First-principles data

formula, system, theory, remark, result
amorphous HfO2 with 6.7×10¹⁴ OH/cm², "reaction O-H* + HfCpCl3 → O-Hf(C5H5)Cl2* + HCl (HfCpCl3 = trichloro(cyclopentadienyl)hafnium) at a full inhibitor layer of acetylacetone (enol) (bound by Hacac + OH* → C5H7O2* + H2O; 3.3 per nm²), less one molecule per cell,, A = 1.19 nm² per cell", HSE06-D3(BJ)//r2SCAN+rVV10, "not checked against measurements; from a constrained structure, not a true saddle; one patch of a glass that a learned potential made; the inhibitors move aside, over an unknown barrier; the true top may be higher", "transition-state energy relative to the separated reactants 0.25 eV; energy barrier with respect to the adsorbed state 0.90 eV; transition-state energy difference between the inhibited and uninhibited surfaces (inhibited − uninhibited, each at its best site) 1.66 eV"
clean (100) surface of TiN, "reaction MoO2Cl2 → MoO2Cl* + Cl* at a full inhibitor layer of CF3C2H4SH (bound by CF3C2H4SH → C3H4SF3* + ½ H2; 5.6 per nm²), A = 1.78 nm² per cell", optB88-vdW//r2SCAN+rVV10, not checked against measurements; the top may be a constrained point on the way into the layer, "transition-state energy relative to the separated reactants 3.39 eV; transition-state energy difference between the inhibited and uninhibited surfaces (inhibited − uninhibited, each at its best site) 6.87 eV"
clean tungsten (110) surface, "reaction Mo(cht)(CO)3 → Mo(cht)(CO)2* + CO* (Mo(cht)(CO)3 = tricarbonyl(cycloheptatriene)molybdenum) at a full inhibitor layer of butanal (bound by butanal → C4H7O* + ½ H2; 4.0 per nm²), less one molecule per cell,, A = 1.48 nm² per cell", rev-vdW-DF2//r2SCAN+rVV10, "not checked against measurements; a higher saddle may lie on the way; from a constrained structure, not a true saddle; the inhibitors move aside, over an unknown barrier", "transition-state energy relative to the separated reactants -1.94 eV; energy barrier with respect to the adsorbed state 0.60 eV; transition-state energy difference between the inhibited and uninhibited surfaces (inhibited − uninhibited, each at its best site) 3.28 eV"
bare Ru(0001), "reaction Ta(NtBu)(NMe2)3 → C10H26N4Ta* + H* (by C-H scission; Ta(NtBu)(NMe2)3 = (tert-butylimido)tris(dimethylamido)tantalum) at a full inhibitor layer of butanethiol (bound by BuSH → C4H9S* + ½ H2; 5.7 per nm²), 1.57 nm² cell", optB88-vdW//r2SCAN+rVV10, "not checked against measurements; a surface atom is drawn up, over an unknown barrier; from a constrained structure, not a true saddle", "transition-state energy relative to the separated reactants 4.41 eV; energy barrier with respect to the adsorbed state 5.39 eV; transition-state energy difference between the inhibited and uninhibited surfaces (inhibited − uninhibited, each at its best site) 7.08 eV"
"methyl-terminated amorphous SiO2 with residual OH (2.8 Si-CH3 and 1.4 OH per nm²), a model of SiOCH", "reaction O-H* + AlHMe2 → O-AlHMe* + CH4 (AlHMe2 = hydridodimethylaluminium) at a full inhibitor layer of (dimethylamino)trimethylsilane (bound by SiMe3(NMe2) + H* → SiC3H9* + C2H7N; 0.7 per nm²), A = 1.45 nm² per cell", rev-vdW-DF2//r2SCAN+rVV10, not checked against measurements; one patch of a glass that a learned potential made; the slab may have a lower form, "transition-state energy relative to the separated reactants 0.68 eV; energy barrier with respect to the adsorbed state 1.44 eV; transition-state energy difference between the inhibited and uninhibited surfaces (inhibited − uninhibited, each at its best site) 1.17 eV; reaction energy with the products still adsorbed, referenced to the separated reactants -1.44 eV; reaction energy from the separated reactants to the separated products -1.10 eV"
clean copper (100) surface, "reaction [C4H9S]* + Hf(NMe2)4 → NMe2* + [C4H9S]Hf(NMe2)3 (Hf(NMe2)4 = tetrakis(dimethylamido)hafnium) at a full inhibitor layer of butanethiol (bound by BuSH → C4H9S* + ½ H2; 5.9 per nm²), less one molecule per cell,, A = 1.01 nm² per cell", rev-vdW-DF2//r2SCAN+rVV10, "not checked against measurements; a surface atom is drawn up, over an unknown barrier; an inhibitor lifts off the surface, over an unknown barrier; from a constrained structure, not a true saddle; the reference layer relaxed to a lower form", transition-state energy relative to the separated reactants 2.12 eV; energy barrier with respect to the adsorbed state 2.73 eV